Computed values

| Formula | System | Functional | Remark | Log10 of the net rate per site in s⁻¹, ignoring competing reactions (150 °C) | Log10 of the net rate per site in s⁻¹, ignoring competing reactions (250 °C) | Log10 of the net rate per site in s⁻¹, ignoring competing reactions (350 °C) | Log10 of the net rate per site in s⁻¹, ignoring competing reactions (450 °C) |
|---|---|---|---|---|---|---|---|
| amorphous SiO2 with 4.1×10¹⁴ OH/cm² | reaction pyrrole → NC4H4* + H* (by N-H scission, opening one of the surface's Si-O bonds), 10 Pa gas pressure, 1.45 nm² cell | transition-state theory on ωB97M-V//r²SCAN+rVV10 | r2SCAN+rVV10 missed its lab check on sticking probabilities; one patch of a glass that a learned potential made; the adsorbed and transition states count from slightly different forms of the surface; the product can fall back, so it assumes a further step that takes 1 s; the slab has a lower form; with estimated vibrations | -16.7 | -13.8 | -13.1 | -13.2 |